DFT results

BaLu$_2$Ag$_3$ in P4/mmm by PBEsol -> volume 24.3 Å³/atom
W$_7$Ag in C2/m by r2SCAN+SOC -> density of states within about 0.2 eV of the Fermi level 0.381 states/eV per atom
Al$_6$PAs$_2$Sb$_3$ in P3m1, (0001) biaxial strain, ε = -1.5% by PBEsol (remark: without LO-TO splitting) -> top optical phonon 420 cm-1
Lu$_{10}$CuAu in I4/mmm by SOGGA -> density of states within about 0.4 eV of the Fermi level 1.247 states/eV per atom
Y3Te2Se in P-3m1 by HSE06 -> density of states within about 0.2 eV of the Fermi level 0.562 states/eV per atom
NbWHfC3 in P3m1 by r2SCAN+rVV10 -> density of states within about 0.2 eV of the Fermi level 0.413 states/eV per atom
FrCs$_2$I$_2$Br in Cm by r2SCAN -> lowest optical phonon at the zone centre (negative if imaginary) 21.69 cm⁻¹, mean electronic relative permittivity 2.602, long-wavelength refractive index (mean over directions) 1.613
Ga$_3$AlPAs$_3$ in P3m1, (0001) biaxial strain, ε = -2% by mBEEF -> volume 21.7 Å³/atom
RbBe$_4$As$_3$ in P4/mmm by MACE-MPA-0+D3(BJ) (machine-learned potential) (remark: without LO-TO splitting) -> top optical phonon 549 cm-1
MgZn$_3$S$_4$ in Pmm2 by r2SCAN -> volume 20.3 Å³/atom
AgCu in R$\bar{3}$m by AM05 -> resistivity times mean free path, ρλ (in the basal plane) 7.527 10⁻¹⁶ Ω m², resistivity times mean free path, ρλ (along c) 7.857 10⁻¹⁶ Ω m²
InScO$_3$ in R32 by mBJ -> mean electron mass 0.48 m_e
Hg$_2$Zn$_2$S$_3$Se in P3m1 by MS1 (remark: doubtful: it includes the strain energy of another functional's geometry) -> energy of formation -0.42 eV/atom
Hf$_2$ZrSe$_4$Te$_2$ in P3m1 by r2SCAN+rVV10 -> bulk modulus 31 GPa
TaCo$_2$Cu in P4/mmm by SevenNet-l3i5 (machine-learned potential) (remark: without LO-TO splitting) -> top optical phonon 257 cm-1
BaSrCaF$_6$ in Imm2 by r2SCAN -> volume 16.4 Å³/atom
TiTaWRu$_3$ in P3m1 by optB86b-vdW -> volume 15.0 Å³/atom
ZrAg2Au in I4/mmm by EAM (force field) (remark: doubtful: it relaxed to a cell whose proportions differ from the given one's by over 8%) -> volume 18.6 Å³/atom
LiInCu4 in F-43m by HSE06 -> volume 14.4 Å³/atom
BaCa$_4$O$_5$ in C2/m by PET-OMAD-S (machine-learned potential) -> shear modulus (Hill average) 63.35 GPa, Young's modulus (Hill average) 154.8 GPa, Poisson's ratio (Hill average) 0.222, longitudinal speed of sound in a polycrystal 6.518 km/s, transverse speed of sound in a polycrystal 3.898 km/s, elastic Debye temperature 520.2 K
elpasolite-type NaK$_2$GaF$_6$ by optB88-vdW -> volume 14.2 Å³/atom
PbSnSe2 in P4/mmm by LDA (remark: without LO-TO splitting) -> top optical phonon 107 cm-1
Fe2Ni3Au in P4/mmm, on the lattice of Fe2Ni3Cu by PBEsol -> net moment 1.10 μB/atom
La2Co2PbSi in P4mm by PBEsol -> net moment 0.16 μB/atom
MgPb$_2$Sn$_3$Te$_6$ in C2/m by PBEsol -> energy of formation -0.39 eV/atom
IrGe in P2$_1$3 by LDA -> lowest optical phonon at the zone centre (negative if imaginary) 92.75 cm⁻¹
Ta$_5$NbN$_6$ in Imm2 by HSE06 (remark: doubtful: it includes the strain energy of another functional's geometry) -> energy of formation -1.31 eV/atom
Mg$_3$HfZr$_2$Ni$_6$ in Immm by r2SCAN+rVV10 -> density of states within about 0.4 eV of the Fermi level 0.691 states/eV per atom, energy of mixing from MgZrNi2 and MgHfNi2 in the Fm-3m structure 0.549 meV/atom
Nb$_4$VMo in P$\bar{3}$m1 by HSE06 -> density of states within about 0.2 eV of the Fermi level 0.958 states/eV per atom
HfZrSe$_2$Te$_2$ in Pm by r2SCAN+D3(BJ) -> density of states within about 0.2 eV of the Fermi level 0.102 states/eV per atom
Mg2AgZn3 in R-3m by PET-OMat-S (machine-learned potential) -> energy of formation -0.17 eV/atom
Co4PtNi in P6/mmm by PET-OMat-S (machine-learned potential) -> elastic constant C44 38.51 GPa, Poisson's ratio (Hill average) 0.333, longitudinal speed of sound in a polycrystal 5.024 km/s, transverse speed of sound in a polycrystal 2.515 km/s, elastic Debye temperature 368.0 K